Computed values

At the HSE06 level, a Bi<sub>Y</sub> center in cubic Y<sub>2</sub>O<sub>3</sub> in Ia-3, no. 206 (charge +1, spin 1/2, on the Y site with 6 O at a mean 2.28 Å, about S6 symmetry, nucleus: Y with 6 O at 2.28 to 2.30 Å, 5.31 Å from the atom with the most spin, mean of 6 alike) (remark: this charge is never the stable one; the isotropic part lacks core polarization) shows an isotropic hyperfine constant a of yttrium-89 of -0.81 MHz and a ⁸⁹Y dipolar hyperfine coupling constant T (A∥ = A<sub>iso</sub> + 2T) of -0.05 MHz.